First-principles data

Compound & Space group & System & Theory & Remark & E$_f$ [eV atom⁻¹] \\
\hline
tetragonal Ag$_2$MgPt$_5$ & I4/mmm, No. 139 & - & r²SCAN & - & -0.30 \\
tetragonal IrNb$_4$Ti$_4$ & I4/mmm, No. 139 & - & DFT-LDA & doubtful: it includes the strain energy of another functional's geometry & -0.22 \\
tetragonal Ga$_5$NP$_4$ & I$\bar{4}$, No. 82 & - & HSE & - & -0.44 \\
triclinic As$_2$BiLa$_4$Te & P$\bar{1}$, No. 2 & - & PET-OMat-S (machine-learned potential) & - & -1.44 \\
rhombohedral AlBaCaPt & R3m, No. 160 & - & r²SCAN & - & -0.69 \\
tetragonal Ag$_2$SnZn$_2$ & P4/mbm, No. 127 & - & GGA-PBEsol & - & 0.02 \\
monoclinic Au$_2$Cd$_2$TiZr$_3$ & P2$_1$/m, No. 11 & - & GGA-PBEsol & - & -0.31 \\
Pt2Ni2CuRu3 & I4mm & - & rVV10 & doubtful: it includes the strain energy of another functional's geometry & 0.17 \\
rhombohedral Ga$_3$Pt$_3$Sc & R$\bar{3}$, No. 148 & - & r²SCAN+rVV10 & - & -0.88 \\
tetragonal AtPZn$_2$ & I$\bar{4}$2d, No. 122 & - & PET-MAD-S 1.6 (machine-learned potential) & - & -0.47 \\
CdPbAsP & Cc & - & r²SCAN & - & -0.03 \\
monoclinic Br$_4$ITl$_5$ & C2/m, No. 12 & - & r²SCAN-L & doubtful: it includes the strain energy of another functional's geometry & -1.03 \\
tetragonal Ba$_3$Ni$_2$O$_6$ & I4/mmm, No. 139 & - & GGA-PBEsol & - & -1.87 \\
monoclinic AlAs$_2$Ga$_3$N$_2$ & Cm, No. 8 & - & PET-OMAD-S (machine-learned potential) & - & -0.24 \\
orthorhombic Hf$_3$Pt$_6$Ti & Amm2, No. 38 & - & GGA-PBEsol & - & -1.06 \\
triclinic SeTe$_5$W$_2$ & P1, No. 1 & - & r²SCAN & doubtful: it includes the strain energy of another functional's geometry & 0.03 \\
orthorhombic Rh$_2$Y$_2$Zn & Immm, No. 71 & - & PET-MAD-S 1.6 (machine-learned potential) & - & -0.83 \\
monoclinic Li$_3$O$_4$Sb & P2/c, No. 13 & - & LAK & doubtful: it includes the strain energy of another functional's geometry & -2.13 \\
tetragonal Ag$_2$CdGeTe$_4$ & I$\bar{4}$, No. 82 & - & PET-OMat-S (machine-learned potential) & - & -0.19 \\
Pd6Zn2B & Fm-3m & - & r²SCAN & - & -0.42 \\
TiNb2Si6 & C222 & - & r²SCAN+SOC & - & -0.54 \\
tetragonal AlO$_2$Rb & I$\bar{4}$2d, No. 122 & - & WC & doubtful: it includes the strain energy of another functional's geometry & -2.65 \\
TaIr8 & I4/mmm & - & MS-PBEl & doubtful: it includes the strain energy of another functional's geometry & -0.24 \\
tetragonal Al$_3$Co$_2$Zn & P4/mmm, No. 123 & - & r²SCAN+rVV10 & - & -0.35 \\
monoclinic Pb$_3$SSe$_3$Sn & Cm, No. 8 & - & PET-OMat-S (machine-learned potential) & - & -0.53 \\
NaLi2CrO4 & I-42m & - & GGA-PBEsol & - & -2.01 \\
monoclinic C$_4$Si$_7$Sn & Cm, No. 8 & - & GGA-PBEsol & - & 0.34 \\
monoclinic In$_3$Se$_4$ & C2/m, No. 12 & - & MACE-MPA-0 (machine-learned potential) & - & -0.49 \\
hexagonal Br$_2$HLa & P6$_3$/mmc, No. 194 & 2D sheet, 1L nanosheet & rev-vdW-DF2 & - & -1.78 \\
orthorhombic CaCu$_2$Mg$_5$ & Immm, No. 71 & - & GGA-PBEsol & - & -0.05 \\
ordered CdS₀.₂Te₀.₆Se₀.₂ & Cm, No. 8 & - & PET-MAD-S 1.6 (machine-learned potential) & - & -0.51 \\
rhombohedral FH$_3$Mg$_8$N$_4$ & R$\bar{3}$m, No. 166 & - & r²SCAN & - & -0.98 \\